At the HSE06 level, a neutral La vacancy (V_La) (next to 3 As, 1 Sb and 2 Te) in monoclinic La₄SbAs₂Te in P2/m (32-atom supercell, elemental reference states) (remark: doubtful: it includes the strain energy of another functional's geometry) shows a formation energy of 4.06 eV.
At the LDA level, neutral Si on the Ti site (Si_Ti) (site 1 of 2) in orthorhombic HfTi₂SiO₈ in Imm2 (48-atom supercell, elemental reference states) (remark: doubtful: it includes the strain energy of another functional's geometry) shows a formation energy of 1.78 eV.
According to optB88-vdW, a neutral Se vacancy (V_Se) (site 2 of 4) in triclinic TaMo₃Se₄Te₄ in P1 (24-atom supercell, elemental reference states) (remark: doubtful: it includes the strain energy of another functional's geometry) has a formation energy of 2.58 eV.
According to LDA, a neutral In vacancy (V_In) (site 2 of 2) in monoclinic In₃GaAl₂Sb₆ in P2 (24-atom supercell, elemental reference states) (remark: doubtful: it includes the strain energy of another functional's geometry) has a formation energy of 2.58 eV.
According to r²SCAN+SOC, a neutral Zn-on-Mg antisite in MgZn3SeTe3 in Pmm2 (32-atom cell, from the pure elements) (remark: doubtful: it includes the strain energy of another functional's geometry) has a formation energy of 1.17 eV.
At the PET-OMat-S (machine-learned potential) level, a neutral Cr vacancy in CrNi2 in I4/mmm (27-atom cell, Ni-rich) shows a formation energy of 1.86 eV.
At the N12 level, neutral Ge on the Ta site (Ge_Ta) (6-fold site) in monoclinic Ti₃Ta₃Ge₄ in C2 (30-atom supercell, elemental reference states) (remark: doubtful: it includes the strain energy of another functional's geometry) shows a formation energy of 2.72 eV.
At the PET-OMat-S (machine-learned potential) level, a neutral S vacancy (V_S) (next to 3 Li, 2 Mn and 1 Sc) in monoclinic Li₂ScMnS₄ in P2/m (32-atom supercell, elemental reference states) shows a formation energy of 1.24 eV.
According to LDA, a neutral Cu vacancy (V_Cu) in trigonal Mg₃Y₃Cu₂Ga in P31m (27-atom supercell, elemental reference states) (remark: doubtful: it includes the strain energy of another functional's geometry) has a formation energy of 1.16 eV.
According to PBEsol, a neutral Sc vacancy in Sr2Sc2Bi2S in I4/mmm (35-atom cell, from the pure elements) has a formation energy of 0.36 eV.
At the r2SCAN level, a neutral Hf interstitial (Hfᵢ) in cubic Ba₂HfZrO₆ in Fm-3m (40-atom supercell, elemental reference states) (remark: doubtful: two programs disagree under PBEsol) shows a formation energy of 8.29 eV.
At the r²SCAN+D3(BJ)-ATM level, a neutral Sn-on-Au antisite (next to 1 Ag, 6 In and 1 Sn) in AgIn6Au5Sn3 in P1 (30-atom cell, from the pure elements) (remark: doubtful: it includes the strain energy of another functional's geometry) shows a formation energy of 1.06 eV.